DFT results

transition-state theory with Eckart tunneling on r2SCAN-D4//ωB97X-D3(BJ) run on the gas-phase silylation Zn(CH3)2 + Si2H6 → Zn(SiH3)(CH3) + SiH3CH3 (remark: not checked against measurements) finished: log10 k at 100 °C (high-pressure limit, k in cm³ molecule⁻¹ s⁻¹) = -32.7, log10 k at 200 °C (high-pressure limit, k in cm³ molecule⁻¹ s⁻¹) = -28.7, log10 k at 300 °C (high-pressure limit, k in cm³ molecule⁻¹ s⁻¹) = -26.1, log10 k at 400 °C (high-pressure limit, k in cm³ molecule⁻¹ s⁻¹) = -24.2
PBEsol ΔSCF on r2SCAN+rVV10 geometries run on hydroxylated (-111) surface of monoclinic HfO2 with 2.3 terminal and 2.3 bridging OH groups per nm², C atom (in C12H14Hf; bonded to 3 H and C; 2.4 Å above the adsorbate-free surface's top heavy atom) of the adsorbed product of the step O-H* + O-Hf(MeCp)2(OMe)* → (O)2Hf(MeCp)2* + MeOH (earlier: Hf(MeCp)2Me(OMe) binds at O-H and loses Me as CH4), coverage 0.76 × 10¹⁴ cm⁻² (remark: not checked against measurements; the product may have lower forms) finished: core-level C 1s binding-energy shift (relative to C bonded to 3 H and C in gaseous Hf(MeCp)2Me(OMe)) = -0.36 eV
r2SCAN+rVV10 run on sphalerite-type GaN in which compensating vacancies account for 2.08% of the cation positions and 2.08% of the N positions, σ = 0, Ga47N47 supercell (remark: not checked against measurements; a structure wasn't relaxed in its final electronic state; sensitive to the k-mesh or electronic state) finished: energy difference from the wurtzite phase, E − E_wurtzite = 14.1 meV per formula unit
RPBE//rev-vdW-DF2 run on conversion of the ring species cyclo[C(CCH)CHCHCHCH]* to cyclo[C(CCH)CCHCHCH]* with release of H* onto Al/Ir-terminated IrAl(110) (remark: not checked against measurements) finished: reaction energy for separately adsorbed reactants and products = -0.16 eV